Computed values

AlAs, Nb replacing Al (NbAl); HSE06 (remark: less sure for a partly filled d or f shell; a charge may not be stable); transition level above valence band (+2/+1) 0.13 eV; transition level below conduction band (+2/+1) 1.96 eV
bare amorphous InGaZnO4 substrate, surface Zn atom (bonded to 3 O, and to O of the adsorbate; 2.7 Å below the adsorbate-free surface's top heavy atom) beside intact adsorbed H2O2, coverage 0.86 per nm²; HSE06 ΔSCF on r²SCAN+rVV10 geometries (remark: its lab check passed, but had no case like this; one small patch, and a learned potential made the glass; at best metastable, as a reacted form is lower); core-level Zn 2p3/2 binding-energy shift (relative to the substrate's own line) 0.12 eV
clean Mo(110), reaction C5H7O2* + H2O → Hacac + OH* at a full inhibitor layer of acetylacetone (enol) (bound by Hacac → C5H7O2* + ½ H2; 3.3 per nm²), 1.54 nm² cell, gas at 10 Pa; transition-state theory on r²SCAN+rVV10 (remark: this method missed its lab check on layers' densities and losses; a higher saddle may lie on the way; includes a rearrangement of the surface; the reference surface relaxed to a lower form; with estimated vibrations); Arrhenius activation energy of the reaction from the adsorbed state (250 °C) 0.55 eV; log10 of the prefactor of the reaction from the adsorbed state in s⁻¹ (250 °C) 13.4; log10 of the rate constant of the reaction from the adsorbed state in s⁻¹ (250 °C) 8.1
CH3NCH2 adsorbed on the Ir(111) surface; detailed balance with unit sticking on rev-vdW-DF2 (remark: this method missed its lab check on binding energies); log10 of the desorption rate constant in s⁻¹ (200 °C) -1.9; log10 of the desorption rate constant in s⁻¹ (300 °C) 1.6; log10 of the desorption rate constant in s⁻¹ (400 °C) 4.1
B19 PtMo, axes b < a < c; PBEsol + Boltzmann transport with electron-phonon scattering (remark: the same calculation in r2SCAN missed its lab check on Hall coefficients for a constant mean free path; so anisotropic that a polycrystal's value can lie far from the mean); ordinary weak-field Hall coefficient at 295 K (negative if electron-like) (field along a) 4.87 ×10⁻¹⁰ m³/C; ordinary weak-field Hall coefficient at 295 K (negative if electron-like) (field along b) 6.13 ×10⁻¹⁰ m³/C; ordinary weak-field Hall coefficient at 295 K (negative if electron-like) (field along c) 2.22 ×10⁻¹⁰ m³/C; ordinary weak-field Hall coefficient at 295 K (negative if electron-like) (averaged over directions) 4.41 ×10⁻¹⁰ m³/C; phonon-limited Hall mobility at 295 K (from the means over directions) 21 cm²/(V s)
gas-phase reaction Si(CH3)2(N(CH3)2)2 + Si(OCH3)(OSiH3)3 → Si(CH3)2(OCH3)(N(CH3)2) + Si(OSiH3)3(N(CH3)2), second reactant: a molecular model of a methoxy group; surface modeled: silica; ωB97X-D3(BJ); Si-N distance (reacting bond in the first reactant) 1.73 Å; Si-N Mayer bond order (reacting bond in the first reactant) 1.09; Hirshfeld charge on the Si in the first reactant 0.43 e; Si-O distance (reacting bond in the second reactant) 1.62 Å; Si-O Mayer bond order (reacting bond in the second reactant) 1.24; Hirshfeld charge on the Si at the reaction site in the second reactant 0.6 e
O-precovered Ru(0001) (0.25 ML, hcp sites, 2×2), N atom (bonded to 2 C and Si) of intact adsorbed SiMe3(NMe2), coverage 0.99 per nm²; PBEsol ΔSCF on r²SCAN+rVV10 geometries (remark: not checked against measurements); core-level N 1s binding-energy shift (relative to N bonded to 2 C and Si in gaseous SiMe3(NMe2), after adding the adsorbate-free surface's work function) -0.11 eV
ferroelectric orthorhombic (Pca2_1) Hf0.5Zr0.5O2(001) sandwiched between TaN(110) electrodes under short-circuit conditions, 8 cation planes thick, ordered alloy, rock-salt TaN strained to fit the film, abrupt single-domain model, polarization counted from cubic fluorite, planes counted from the interface that the polarization points away from; r²SCAN+rVV10 (remark: not checked against measurements); density of states at the Fermi level in cation plane 7 0.017 per eV per cation; density of states at the Fermi level in cation plane 8 0.10 per eV per cation
silanol-terminated alpha-quartz SiO2 (0001) surface, 9.7 OH nm⁻², all geminal, etch step (*O)2Si(OH)2 + FNO(g) → (*O)2SiF(OH) + OH(NO)(g) (FNO replacing OH), 1.44 nm² cell; transition-state theory on HSE06-D3(BJ)//r²SCAN+rVV10 (remark: r2SCAN+rVV10 missed its lab check on barriers; a lower path may exist); log10 of the rate of crossing the barrier in s⁻¹ (from the gas at 1 Torr, per free site, 25 °C) -7.9; log10 of the rate of crossing the barrier in s⁻¹ (from the gas at 1 Torr, per free site, 250 °C) -4.3; log10 of the rate of crossing the barrier in s⁻¹ (from the gas at 1 Torr, per free site, 600 °C) -2.2; log10 of the rate constant of crossing the barrier in s⁻¹ (from the adsorbed state, 25 °C) -0.1; log10 of the rate constant of crossing the barrier in s⁻¹ (from the adsorbed state, 250 °C) 4.4
wurtzite AlN co-doped with Mg (4.17% of cation sites) and Hf (4.17% of cation sites), stress-free, one quasi-random Al44Mg2Hf2N48 cell, single domain; r2SCAN (remark: the same calculation in r2SCAN+rVV10 missed its lab check); piezoelectric constant d33 6.5 pm/V; piezoelectric constant d31 -2.6 pm/V; piezoelectric constant d15 -2.6 pm/V; piezoelectric constant d33,f of a clamped film (along c) 4.82 pm/V
cleavage of one H atom from adsorbed COH to form CO* and H* on the Sc/Si termination of ScSi(010) (axes chosen so that c < a < b); optB88-vdW//rev-vdW-DF2 (remark: the same calculation in rev-vdW-DF2 missed its lab check; the program warned about an electronic state); activation barrier from the adsorbed reactant 0.58 eV
amorphous Al2O3 surface bearing 7.2 OH groups per nm², reaction O-H* + Ru(EtCp)(NC4H4) → O-Ru(EtCp)* + pyrrole (Ru(EtCp)(NC4H4) = (ethylcyclopentadienyl)(pyrrolyl)ruthenium), 1.11 nm² cell; rev-vdW-DF2//r²SCAN+rVV10 (remark: not checked against measurements; one patch of a glass that a learned potential made; the slab has a lower form); reaction energy (from the separated reactants to the adsorbed products) -0.20 eV; reaction energy (from the separated reactants to the separated products) -0.21 eV; desorption energy of the gaseous product -0.01 eV
CH2C adsorbed on the Al/Co termination of CoAl(110); rev-vdW-DF2; net Bader charge on the adsorbate -0.87 e; work function change on adsorption (one adsorbate per 0.91 nm²) -0.30 eV; highest harmonic wavenumber of the adsorbate 3041 cm-1
fluorite-type CoSi2 [Fm-3m, no. 225], Rh replacing Co (RhCo); PBEsol (remark: not checked against measurements); change in formation energy at a hydrostatic volume change of -1.5% 126 meV; change in formation energy at a hydrostatic volume change of +1.5% -119 meV; change in formation energy at -2% biaxial strain in the (001) plane 110 meV; change in formation energy at +2% biaxial strain in the (001) plane -142 meV; change in formation energy at -1% strain under uniaxial stress along [100] 18 meV; change in formation energy at +1% strain under uniaxial stress along [100] -22 meV
the gas-phase dissociation PdMe⁻ → Pd⁻ + CH3; ωB97M-V//ωB97X-D3(BJ) (remark: not checked against measurements); dissociation energy at 0 K 2.38 eV
gas-phase EI fragmentation CClI + e⁻ → [CCl]⁺ + I + 2e⁻; ωB97M-V//ωB97X-D3(BJ); thermochemical threshold energy at 0 K 10.62 eV
gas-phase reaction SnH2 → Sn + H2; PBE0-D3(BJ)//ωB97M-V (remark: not checked against measurements; the products need a change of spin); activation enthalpy at 298 K (one step) 120.4 kJ/mol
CCC adsorbed on Co/Si-terminated CoSi(100); rev-vdW-DF2; net Bader charge on the adsorbate -2.46 e; work function change on adsorption (one adsorbate per 1.17 nm²) 0.03 eV; highest harmonic wavenumber of the adsorbate 1575 cm-1
B + Ga system (two neutral atoms in free space), lowest electronic state found, spin-unrestricted; scalar-relativistic r²SCAN; expectation value of S² (0.1 Å apart) 0.00; expectation value of S² (0.125 Å apart) 0.00; expectation value of S² (0.15 Å apart) 0.00; expectation value of S² (0.2 Å apart) 0.00; expectation value of S² (0.25 Å apart) 0.00; expectation value of S² (0.3 Å apart) 0.00
aqueous cleavage of the Hf-O bond of Hf(OH)3-OZr(OH)3 (a cluster model of doped or mixed HfO2) by water, 3 further explicit waters, in pure water, hydrolysis; ωB97M-V/SMD//B3LYP-D4 (remark: this method missed its lab check; the metal has fewer neighbors than in many solids, so may react far more easily than its film; the metal may hold too few waters; ωB97M-V's barriers on metals are below measured ones; forms with a further bridge, which can be much lower, were left out); gas-phase electronic part of the Gibbs energy barrier at 25 °C 21.8 kJ/mol; continuum solvation part of the Gibbs energy barrier at 25 °C 33.4 kJ/mol; zero-point part of the Gibbs energy barrier at 25 °C 1.5 kJ/mol; thermal enthalpy part of the Gibbs energy barrier at 25 °C -3.9 kJ/mol; entropic (-TΔS) part of the Gibbs energy barrier at 25 °C 7.0 kJ/mol
4H-SiC, Mn replacing Si (MnSi), on the hexagonal site of Si, net spin 2 μB at charge +1 and 3 μB at charge 0; DD-r²SCAN (remark: such barriers missed their lab check, and real ones can be far lower); classical capture barrier from the configuration-coordinate curves (hole capture at charge 0) 0.68 eV; Marcus capture barrier (hole capture at charge 0) 0.44 eV
the reaction TaF3* → TaF2* + F* on Al-terminated Al3Ta(110); harmonic transition-state theory on r²SCAN+rVV10//rev-vdW-DF2 (remark: the same calculation in rev-vdW-DF2 missed its lab check on barriers); log10 of the forward rate constant in s⁻¹ (200 °C) 8.3; log10 of the forward rate constant in s⁻¹ (300 °C) 9.1; log10 of the forward rate constant in s⁻¹ (400 °C) 9.7; log10 of the backward rate constant in s⁻¹ (300 °C, per site at unit coverages) 11.2; log10 of the reaction probability per collision from the gas (300 °C) 0.0
adsorbed SiBr3CH3 on Si-terminated tetragonal WSi2(112); rev-vdW-DF2 (remark: this method missed its lab check on binding energies); harmonic free energy of adsorption at 10 Pa (200 °C) 0.78 eV; harmonic free energy of adsorption at 10 Pa (300 °C) 1.03 eV; harmonic free energy of adsorption at 10 Pa (400 °C) 1.29 eV
SiHI2 adsorbed on the Mo-precovered (19.4 nm⁻²), Si-terminated (112) surface of tetragonal MoSi2, 1.24 nm² cell; rev-vdW-DF2 (remark: an adsorbed state may be short-lived); net Bader charge on the adsorbate -0.51 e; work function change on adsorption 0.06 eV; highest harmonic wavenumber of the adsorbate 2105 cm-1
ZrO2(-111) (monoclinic, hydroxylated, bridging OH at 4.5 nm⁻²), C atom (in C2H3O2; bonded to 3 H and C) of reacted acetic acid (split into C2H3O2 (on Zr) and H (on O)), coverage 0.75 per nm²; HSE06 ΔSCF on r²SCAN+rVV10 geometries (remark: its lab check passed, but had no case like this; other products may be lower); core-level C 1s binding energy (from the vacuum level of the adsorbate-free surface, calibrated to one measured line) 290.14 eV
fully strained (unrelaxed in-plane) epitaxial Fe layer on V(100), 1 monolayer; r²SCAN+rVV10 (remark: the slab's magnetism may be an artefact); work function 4.04 eV; shortest distance from the first layer to substrate V 2.47 Å; Bader charge per atom of the first layer -0.45 e; magnitude of the top layer's Hirshfeld spin moment per atom 2.88 μB; top layer's d-band centre relative to the Fermi level -1.58 eV
gas-phase reaction AlH2(EtCp) → AlH2(CH3) + cyclo[C(CH2)CHCHCHCH]; transition-state theory on r²SCAN-D4//PBE0-D3(BJ) with Lindemann falloff (remark: the same calculation in ωB97M-V missed its lab check on main-group rates; a bond opens before this saddle, over an unknown barrier); log10 of an upper bound on the rate constant in s⁻¹ (300 °C, in 100 Pa of N2) -3.5
gas-phase dissociative electron attachment e⁻ + InMe(NHtBu) → InMe⁻ + NHtBu; B2GP-PLYP-D3(BJ)//ωB97X-D3(BJ) (remark: not checked against measurements); thermochemical threshold energy at 0 K 1.28 eV
gas-phase protolysis CoCp2 + N2H4 → Co(NH2NH)Cp + CpH; r²SCAN-D4//ωB97X-D3(BJ) (remark: the same calculation in ωB97M-V missed its lab check on transition metals' reaction enthalpies); reaction enthalpy at 298 K 98.3 kJ/mol
gaseous Co(SiH3), name: (silyl)cobalt; r²SCAN-D4//ωB97X-D3(BJ) (remark: not checked against measurements; the double hybrid and the other functionals disagree); vertical electron affinity 0.88 eV
AlF adsorbed on the Rh(211) surface; detailed balance with unit sticking on optB88-vdW//rev-vdW-DF2 (remark: the same calculation in rev-vdW-DF2 missed its lab check on binding energies); log10 of the desorption rate constant in s⁻¹ (200 °C) -23.3; log10 of the desorption rate constant in s⁻¹ (300 °C) -16.5; log10 of the desorption rate constant in s⁻¹ (400 °C) -11.8
an O vacancy in amorphous In-Ga-Zn oxide (In:Ga:Zn = 2:1:3), mean over 4 sites with 2 In + 2 Zn around the O site; HSE06 (remark: a learned potential made the glass; not checked against measurements; the RPA puts such levels lower in energy; leaves out sites that trap nothing; some of its traps are shallow in r2SCAN, and may ionise in a larger cell); transition level below conduction band (+2/0) 0.02 eV; transition level below conduction band (+2/0, after any downhill hop at each charge) -0.46 eV; transition level below conduction band (+2/0, with both charges kept at one site) 0.14 eV